First-principles data

AlN, mercury-on-aluminum substitution, charge 0, spin 1/2, about C3v symmetry, nucleus: N with 3 Al at 1.83 to 1.87 Å and 1 Hg at 2.16 Å, 3.54 Å from the atom with the most spin, mean of 3 alike
functional: r2SCAN on HSE06 geometries
e²Qq/h (¹⁴N): 2.05 MHz
∫(ρ↑ − ρ↓) dV over the atom's Voronoi cell: 0.060 electrons